## zinc(II) oxide, substitutional Ag on the Zn site, charge -1
HSE06 hybrid DFT results
on-site force constant of Ag (softest direction): 4.2 eV/Å²
on-site force constant of Ag (intermediate direction): 4.2 eV/Å²
on-site force constant of Ag (stiffest direction): 4.5 eV/Å²